Simulation summary

Calculations on sodium tetrathiovanadate [P4̄2₁c] with DFT (r2SCAN) yield a me* (∥ ab) of 3.2 mₑ and an electron m* (∥ c) of 5.5 mₑ.

Calculations on BiMn(AsO₄)₂ [I4̄m2] with r2SCAN+U yield an E_form of -1.5 eV per atom.

With DFT (r2SCAN), we obtain for Ag₄Al₅ [C2/m] a volume-normalized absorption cross section of a small nanosphere in water (400–700 nm) of 12 μm²/μm³ and a volume-normalized absorption cross section of a small nanosphere in water (700–1350 nm) of 1.8 μm²/μm³.

Calculations on PdRh₂S₄ [Fd3̄m] with DFT (r2SCAN) yield a frequency of the uppermost S NQR line of 1.43 MHz.

With r2SCAN+U+rVV10, we obtain for CsTl₂TiI₆ [P1] an E_hull of 85 meV per atom, a ρ_calc of 5.12 g/cm³ and a formation energy per atom including spin-orbit coupling of -0.915 eV per atom.

With r2SCAN shifted to the HSE06 gap, we obtain for Na2LiRhH4 [Cmcm] a refractive index for 589 nm light polarised parallel to the a-axis of 1.61, a refractive index n along [010] at λ = 589 nm of 2.08 and a real part of the refractive index for E ∥ c at 589 nm of 2.06.

Calculations on C₈H₂₁Cl₂NOPdS₂ [P1̄] with r2SCAN+rVV10 yield a me* of 32.00 mₑ.

Calculations on Sr2MgCu3Ge4 [P-4m2] with DFT (r2SCAN) yield an optical dielectric constant (real part, 633 nm) of -5.9 and an imaginary part of the dielectric function at 633 nm of 7.1.